Nb₂CoPt₉ in P4/mmm
functional: r²SCAN
net moment: 0.03 μB/atom

Pd₄CuSn in C2/m
functional: r²SCAN
interband ε2 (0.5 eV): 44
interband ε2 (0.75 eV): 37
interband ε2 (1 eV): 28
interband ε2 (1.25 eV): 23
interband ε2 (1.5 eV): 20
interband ε2 (2 eV): 14

Tl₂LaNpS₄ in P2/m
functional: r²SCAN+rVV10 shifted to the HSE06 gap
refractive index at long wavelengths: 2.57
electronic permittivity: 6.60
refractive index at 589 nm: 2.85
birefringence at long wavelengths: 0.087
birefringence at 589 nm: 0.258
onset of direct absorption at 1 per μm: 2.22 eV

lithium aluminum bromide in P4̄2c
functional: r²SCAN+rVV10
electrons per atom (filled shells, Al 3p): 1.6
electrons per atom (filled shells, Br 4p): 5.4
band centre from the valence band top (filled shells, Br 4p): -1.37 eV

C₃H₃LiMnO₆ in P2₁3
functional: r²SCAN+U+rVV10
energy above hull: 141 meV/atom
density: 2.02 g/cm³

Fe₃Co₅ in I4mm
functional: r²SCAN
absorption of a small sphere in water (400 to 700 nm): 15 μm²/μm³
absorption of a small sphere in water (700 to 1350 nm): 5.5 μm²/μm³

Ba₂Cu₅Zn₁₂ in R3̄m
functional: r²SCAN
resistivity times mean free path along worst axis: 24.0 ×10⁻¹⁶ Ω m²

Ba2BiIrO6 in P-1
functional: r²SCAN
gap slope with pressure: 1.0 meV/GPa
calculated gap slope with log volume: -0.14 eV
calculated least direct gap slope with log volume: 0.11 eV
log moment slope with log volume: 0.28
hydrostatic bulk modulus: 137 GPa